{"compound": "InGa3TeSeS2", "space_group": "P3m1", "method": "r²SCAN+D3(BJ)-ATM", "remark": "doubtful: the cell and its end members may not have kept one structure", "E_mix (ref. In4TeSeS2 and Ga4TeSeS2, both P3m1) [meV/atom]": 3.830}